CuAu3Ag8 [C2/m] was studied in MACE-MPA-0 (machine-learned potential) (remark: doubtful: the cell and its end members may not have kept one structure), where its enthalpy of mixing ΔH_mix from the Immm end members AuAg2 and CuAg2 equals 6.005 meV atom⁻¹.